Computed values

Task: estimate the r2SCAN+rVV10 result for O3/IrO2(110), clean surface (coverage 0.83 × 10¹⁴ cm⁻², molecular state) (remark: the thin slab distorts).
Answer: adsorbate net charge from Bader analysis -0.67 e and Φ(with adsorbate) − Φ(without adsorbate) 0.41 eV

Q: What does rev-vdW-DF2 give for an ordered monolayer of the sulfonic acid C4H10O3S (R-SO3H → RSO3* + H*, R = butyl, H* on a surface anion) on clean wurtzite ZnO(10-10) slab (grafting density 2.39 molecules/nm², 2 per simulation cell) (remark: this kind of calculation missed its lab check; such changes were mostly too negative)?
A: The ΔΦ (vacuum level shift, no band bending) is 0.15 eV.

Q: What does r2SCAN+rVV10 give for wurtzite-structure ZnO with 41.7% of its cation sites occupied by Ca (fully relaxed, one Zn28Ca20O48 SQS, uniform switching through the layered hexagonal (P6_3/mmc) structure)?
A: The average anion displacement relative to the cations is 0.861 angstrom and the effective charge per anion over the polarization reversal path is -2.08 e.

Task: estimate the PBEsol result for diffusion of the pair of substitutional Al and a vacancy on Si sites along the (103)[010] symmetric tilt grain boundary in C11b WSi2 (remark: not checked against measurements).
Answer: defect formation energy at the boundary minus that of the same defect in bulk WSi2 -1.36 eV

Task: estimate the r2SCAN ΔSCF on r2SCAN+rVV10 geometries result for a C atom (in C7H12HfNO; bonded to H, 2 C and Hf; one of 5 alike) of the adsorbed product of the step O-Hf(C5H5)(NMe2)2* + H2O → O-Hf(C5H5)(NMe2)(OH)* + HNMe2 (earlier: HfCp(NMe2)3 binds at O-H and loses NMe2 as HNMe2) on (001)-oriented monoclinic HfO2 after surface hydroxylation (7.6 × 10¹⁴ OH/cm² in bridging sites) (at a coverage of 0.95/nm²) (remark: its lab check passed, but had no case like this; the product may have lower forms).
Answer: C 1s core ionization energy (relative to the vacuum level of the surface with no adsorbate, calibrated using one experimental peak) 289.95 eV

Task: estimate the RPBE on rescaled rev-vdW-DF2 geometries result for outward F diffusion at Pd(111) (6 F adatoms per cell (10.1 nm⁻²), the most weakly bound one resurfacing from its preferred site at most 2.15 Å deep to its preferred surface site while the rest remain adsorbed) (remark: not checked against measurements; a host atom moved far off its site; metastable, as a structure with a displaced host atom lies lower; the saddle leads to a state with a displaced host atom; not the effective barrier, as the route passes a lower minimum that would trap the atom).
Answer: transition-state energy relative to the initial state, excluding zero-point energy 0.07 eV

Q: What does rev-vdW-DF2 give for P adatom overlayer on Rh(100) (lateral cell area: 1.16 nm²)?
A: The electron work function at a surface coverage of 10.3 nm⁻² is 5.50 eV, the average QTAIM (Bader) charge per adsorbate at 10.3 nm⁻² is 0.14 e, the electron work function at a surface coverage of 13.8 nm⁻² is 5.48 eV and the average QTAIM (Bader) charge per adsorbate at 13.8 nm⁻² is 0.12 e.

Q: What does RPBE on rescaled r2SCAN geometries give for an unsupported nanowire of diameter 0.82 nm with its axis along [10-10], made of ditantalum nitride (P-3m1) (periodic Ta14N7 cell of 21 atoms, current parallel to the wire, at 300 K) (remark: not checked against measurements; another spin state competes)?
A: The Sharvin conductance at a Fermi-level offset of -0.2 eV is 0.940 G₀, the Sharvin conductance at a Fermi-level offset of -0.1 eV is 1.69 G₀, the Sharvin conductance at a Fermi-level offset of +0.1 eV is 2.14 G₀ and the Sharvin conductance at a Fermi-level offset of +0.2 eV is 1.72 G₀.

Q: What does PW6B95-D3(BJ)//ωB97X-D3(BJ) give for the gas-phase protolysis Ti(CH3)(NH2)Cp2 + NH3 → Ti(NH2)2Cp2 + CH4 (remark: the same calculation in ωB97M-V missed its lab check on transition metals' reaction enthalpies)?
A: The 298 K reaction enthalpy is -58.4 kJ/mol.

Q: What does harmonic transition-state theory on optB88-vdW//rev-vdW-DF2 give for the reaction Ir(EtCp)(cod)* → Ir(EtCp)* + cod* on Ir(111) precovered with 3.7 CO per nm² (1.61 nm² cell, cod: 1,5-cyclooctadiene) (remark: the same calculation in rev-vdW-DF2 missed its lab check on clean surfaces' barriers; the barrier may be too high, as the path starts above the reactants' lowest state; a lower path, on which other bonds change too, may exist; DFT didn't follow the whole path; may be too fast, as any rise to the separated fragments isn't counted)?
A: The log10 k_f(200 °C) in s⁻¹ is -6.3, the log10 k_f(300 °C) in s⁻¹ is -2.9, the log10 k_f(400 °C) in s⁻¹ is -0.4 and the log10 of the reactive uptake coefficient at 300 °C, excluding site blocking by the layer is -6.5.

Q: What does HSE06-D3(BJ)//r2SCAN+rVV10 with a CCSD(T) cluster correction give for the etch step (*Si)Si(OH)3 + H2O(g) → *SiH + Si(OH)4(g) (H2O breaking the last Si-Si back bond; once the site has reacted with 2 H2O) on (100)-oriented Si0.5Ge0.5 with a 2×1 surface whose dimer atoms each carry one H (site: Si, initial bonds (Å): O 1.63, O 1.64, O 1.64, Si 2.35, bond broken: 2.35 Å, cell area: 1.22 nm²) (remark: not checked against measurements; one random arrangement of the alloy)?
A: The reactant adsorption energy (negative if bound) is -0.38 eV.

Task: estimate the HSE06 ΔSCF on r2SCAN+rVV10 geometries result for a surface C atom (bonded to H and 3 Si; 0.1 Å below the adsorbate-free surface's top heavy atom) beside reacted acetic acid (split into C2H3O2 (on C and Si) and H (on C)) on adsorbate-free 4H-SiC(11-20) surface (at a coverage of 0.93/nm²) (remark: other products may be lower).
Answer: C 1s core ionization energy (relative to the vacuum level of the surface with no adsorbate, calibrated using one experimental peak) 288.24 eV and ΔE_B(C 1s) relative to the substrate line 0.34 eV

Q: What does r2SCAN+rVV10 give for iron replacing gallium (Fe_Ga) in ordered Ga0.5Al0.5Sb (P-4m2) (atomically ordered alloy)?
A: The unpaired electron count at charge 0 is 5, the unpaired electron count at charge -1 is 4, the m_loc(Fe), q = 0, PAW-sphere projection is 3.48 μ_B and the m_loc(Fe), q = -1, PAW-sphere projection is 3.24 μ_B.

Task: estimate the HSE06 result for Hf on Zr's site next to Y on Zr's site in monoclinic ZrO2 (P21/c) (charge +1, spin 1, about C1 symmetry, nucleus: Zr with 7 O at 2.09 to 2.18 Å, 2.18 Å from the atom with the most spin).
Answer: spin density integrated over the atom's Voronoi cell -0.035 electrons, N_s↑ − N_s↓ in the atom's PAW sphere -0.006 electrons, p contribution to the site's PAW-sphere spin magnetisation -0.002 electrons and N_d↑ − N_d↓ in the atom's PAW sphere -0.026 electrons

Q: What does one-shot HSE06 on r2SCAN+rVV10 orbitals and geometries give for a free-standing (001) slab of monoclinic (P21/c) Hf0.5Zr0.5O2 with 6 cation layers (2×1 cell with Hf and Zr in alternating planes, unpassivated surfaces, 1 Ca replacing Hf and 1 O vacancy per 53-Å² cell, dopants in cation layer 2 counted from the side with the lower vacuum level before doping) (remark: not checked against measurements; the k-mesh can miss a band edge)?
A: The I_P at the higher-vacuum-level face (pre-doping) is 8.88 eV, the ionisation energy at the face with the lower vacuum level before doping is 8.94 eV, the electron affinity at the face with the higher pre-doping vacuum level is 3.70 eV, the electron affinity on the side that had the lower vacuum level in the undoped film is 3.77 eV and the calculated band gap (counting any surface states) is 5.17 eV.

Q: What does HSE06-D3(BJ)//r2SCAN+rVV10 with a CCSD(T) cluster correction give for the etch step (*O)3Si(CH3) + HCl(g) → (*O)3SiCl + CH4(g) (HCl replacing CH3) on OH-terminated SiO2(101) (α-cristobalite, single silanols, 4.9 OH nm⁻²) (1.63 nm² slab model) (remark: not checked against measurements)?
A: The reactant adsorption energy (negative if bound) is -0.46 eV.

Task: estimate the r²SCAN result for tungsten diffusion via vacancies in IrAl (Pm-3m) (substituting for Al, as a complex with a vacant Al site).
Answer: q_Bader(W) at the transition state 1.18 e, transition-state tungsten magnetic moment 0.69 μ_B, relaxation volume ΔV_rel at the transition state 8.0 Å³ and shortest W–Ir separation in the transition-state geometry 2.29 angstrom

Task: estimate the r2SCAN ΔSCF on r2SCAN+rVV10 geometries result for an N atom (in C2H8NSi; bonded to 2 C and Si, and to Al of the surface) of reacted SiH3(NMe2) (split into C2H8NSi (on Al and N) and H (on Al)) on clean AlN(10-10) slab (at a coverage of 1.08/nm²) (remark: not checked against measurements; other products may be lower).
Answer: core-level N 1s binding-energy shift (relative to N bonded to 2 C and Si in gaseous SiH3(NMe2)) 0.49 eV, initial-state part of the N 1s shift (relative to N bonded to 2 C and Si in gaseous SiH3(NMe2)) 1.99 eV and final-state (screening) part of the N 1s shift (relative to N bonded to 2 C and Si in gaseous SiH3(NMe2)) -1.50 eV

Task: estimate the r2SCAN+rVV10 result for cubic rocksalt (B1) AlN with magnesium and molybdenum substituting 37.5% and 12.5% of the cations, respectively (fully relaxed, single Al24Mg18Mo6N48 SQS).
Answer: average QTAIM atomic charge of Al 2.53 e, average QTAIM atomic charge of Mg 1.71 e, average QTAIM atomic charge of Mo 2.34 e and average QTAIM atomic charge of N -2.20 e

Q: What does r2SCAN ΔSCF give for an O atom (neighbours Ga at 2.00 Å (which has 4 O), In at 2.15 Å (5 O), In at 2.24 Å (6 O), In at 2.39 Å (6 O); 2.19 Å from the defect) at an O vacancy (charge +2; the missing O was bonded to 1 In and 3 Ga; nearest metals Ga at 2.2 Å, Ga at 2.3 Å, Ga at 2.3 Å, In at 2.7 Å and Ga at 3.0 Å) in amorphous In-Ga oxide (In:Ga = 1:1) (remark: not checked against measurements; a learned potential made the glass; without the cell's charged background, about 0.2 eV higher per unit of positive charge)?
A: The ΔE_B(O 1s) with respect to the pristine-film O average is 0.22 eV.

Task: estimate the ωB97X-D3(BJ) result for the protolytic ligand substitution of TaBr5(g) with (CH3)2NNH2(g) that produces Ta(CH3N(CH3)NH)Br4(g) and releases HBr(g).
Answer: activation entropy at 298 K and 1 bar relative to the separated reactants on the singlet surface -189.5 J/(mol K) and zero-point vibrational energy contribution to the enthalpy of activation from separated reactants along the singlet path -9.0 kJ/mol

Q: What does r2SCAN+rVV10 give for SiH3(NMe2) adsorbed on β-Si3N4(0001) with 6.0 Cl and 6.0 NH per nm² (coverage 0.67 × 10¹⁴ cm⁻², molecular state) (remark: not checked against measurements)?
A: The E_slab+ads − E_slab − E_ads,free is -0.32 eV.

Task: estimate the r2SCAN ΔSCF result for an O atom (neighbours Ga at 1.79 Å (which has 4 O), Zn at 1.92 Å (4 O), Zn at 2.05 Å (5 O); 2.67 Å from the defect) at interstitial H (charge -1; as H on metal; nearest metals Ga at 1.6 Å, Zn at 1.7 Å, Zn at 2.7 Å, Ga at 2.7 Å and Ga at 3.2 Å) in amorphous ternary oxide containing gallium and zinc in a mole ratio of 1 to 1 (remark: not checked against measurements; a learned potential made the glass; usually not the lowest form at this charge; includes a lasting rearrangement of the glass; without the cell's charged background, about 0.2 eV higher per unit of positive charge).
Answer: ΔE_B(O 1s) with respect to the pristine-film O average -0.72 eV

Q: What does r2SCAN on r2SCAN+rVV10 geometries give for the reaction Zn-O + CH3OH → Zn-OCH3 + H-O of one molecule with one Zn-O bond in amorphous InGaZnO4 (at one 1.99 Å bond picked as typical, with the attacked Zn bonded to 5 O, and the leaving O to 3 Zn and 1 Ga at angles of 101°, 105° and 132° to the bond) (remark: barely checked against measurements; a learned potential made the glass; other bonds change too; probably about 0.2 eV too low, to judge by coupled cluster on molecules; the search is unsure in glasses with a metal; a higher saddle may lie on the way)?
A: The E(TS) − E(free molecule) − E(empty glass) is 4.20 eV and the activation energy relative to the molecule's lowest-energy state next to the bond is 0.32 eV.